{"compound": "rorisite (CaFCl)", "space_group": "P4/nmm", "method": "GGA-PBEsol", "shear modulus (Hill average) [GPa]": 29.68, "Young's modulus (Hill average) [GPa]": 76.27, "elastic constant C11 [GPa]": 107.4, "elastic constant C12 [GPa]": 36.36, "elastic constant C13 [GPa]": 46.07}
{"compound": "Ca3NGe", "space_group": "Pm-3m", "method": "r2SCAN+rVV10", "density of states within about 0.2 eV of the Fermi level [states/eV per atom]": 0.714}
{"compound": "LiPN2", "space_group": "I-42d", "system": "at 5 GPa", "method": "PBEsol+D3", "computed band gap [eV]": 3.5}
{"compound": "SiC", "space_group": "P-6m2", "method": "r²SCAN", "density [g/cm³]": 3.044, "mean distance to the nearest neighbour [Å]": 1.768, "lattice constant a [Å]": 3.070, "lattice constant c [Å]": 5.359, "mean distance from the C site to its 4 nearest neighbours [Å]": 1.831, "expt.": "SiC (α (hexagonal), P63mc): density 3.211 g/cm³"}